{"compound": "ethanethiol/Re(0001) adsorption system with a bare substrate surface", "system": "coverage 0.95 per nm², intact", "method": "vdW-DF2", "remark": "at best metastable, as a reacted form is lower in r2SCAN+rVV10", "d_min(S_ads-Re_surf) [Å]": 2.51}